First-principles data

BeCdNCl (space group P3m1), at p = 5 GPa | PET-OMAD-S (machine-learned potential) (remark: without LO-TO splitting) | highest optical phonon frequency at Γ 1156 1/cm
fcc Cu | DFT (PBEsol) | incompressibility 168 GPa; vs lab value: bulk modulus 131 GPa (approximate)
ordered AlSb$_{0.75}$P$_{0.25}$ (space group P$\bar{4}$3m) | PET-OMAD-S (machine-learned potential) | ΔH$_f$ -0.19 eV atom⁻¹
ordered Mg$_{0.5}$Zn$_{0.5}$O (space group R$\bar{3}$m), +0.75% biaxial strain parallel to (0001) | DFT (PBE) | calculated bandgap energy 2.03 eV; vs lab value: Mg0.5Zn0.5O (alloy): band gap 4.5 eV (film)